Crystal & Space group & Method & Remark & Result \\
\hline
Ta$_4$WTe$_{10}$ & R3m & PET-OMAD-S (machine-learned potential) & doubtful: it includes the strain energy of another functional's geometry & enthalpy of formation -0.29 eV atom⁻¹ \\
WNb & Cmme & r2SCAN & - & mean atomic volume 16.8 Å³/atom \\